Calculated properties

Formula, Space group, System, expt., Method, Remark, Result
Zr3TiN4, I4/mmm, -, -, PET-OMAD-S (machine-learned potential), -, formation energy per atom -1.92 eV/atom
monoclinic PtPd2NiGe4, "Pm, No. 6", -, -, PET-OMat-S (machine-learned potential), -, cell volume per atom 16.0 Å³/atom
CaSb2Co2O7, C2, -, -, PBE+U, -, net magnetization 0.00 Bohr magnetons per atom
monoclinic InAl2GaO6, "Cm, No. 8", -, -, PBE, -, formation energy per atom -2.32 eV/atom
cubic Ni2AlGe, "Fm-3m, No. 225", using the Ni2MnGe cell parameters, -, MS2, -, density of electronic states g(E) within roughly 0.2 eV on either side of the Fermi level 0.327 states/eV per atom; average Fermi velocity 7.414 10⁵ m/s; maximum spin magnetic moment on a single atom 0.000 μ_B
orthorhombic La2Ag3Cu3Al4, "Amm2, No. 38", -, -, MACE-MPA-0 (machine-learned potential), -, formation energy per atom -0.35 eV/atom
trigonal Ga2AlSb3, "P3m1, No. 156", -, -, RPBE, -, cell volume per atom 31.3 Å³/atom
trigonal PdCuAl2, "P-3m1, No. 164", -, -, PBEsol, -, cell volume per atom 15.7 Å³/atom
1T-MoTe2, -, at 1 GPa, -, optB88-vdW, doubtful: it includes the strain energy of another functional's geometry, enthalpy difference with respect to the 2H (trigonal prismatic) structure 170.4 meV/atom
hexagonal Ti3P2Te3, "P-62m, No. 189", -, -, LDA, doubtful, density of electronic states g(E) within roughly 0.2 eV on either side of the Fermi level 0.523 states/eV per atom
BaMnO3, P63mc, no spin, -, PBE, doubtful: it includes the strain energy of another functional's geometry, energy relative to the FM-initialized state 942.0 meV per Mn atom
ordered MoTe1.5S0.5, -, "2D sheet, +4.8% in-plane biaxial strain", -, r2SCAN, doubtful, valence band maximum below the vacuum level 4.80 eV
hexagonal CdS, -, -, static permittivity = 9.4 (low frequency), PBE, doubtful, static dielectric constant ε0 10.1
trigonal ordered SnS0.6Se1.4, "P3m1, No. 156", -, -, r2SCAN+rVV10, -, calculated smallest direct gap 1.274 eV
tetragonal Cs2Pb2Cl3Br3, "P-4m2, No. 115", -, -, PET-OMAD-S (machine-learned potential), -, frequency of the lowest Γ-point optical mode (negative values denote imaginary frequencies) -34.05 1/cm
orthorhombic Ru3Ir, "Pmm2, No. 25", +1.5% (010) biaxial strain, -, r2SCAN, -, a 2.756 Å; lattice constant b 4.258 Å; c lattice constant 4.780 Å; ρ 14.67 g/cc; nearest-neighbor distance averaged over all atoms 2.655 Å; shortest center-to-vertex distance in the Ir coordination polyhedron 2.661 Å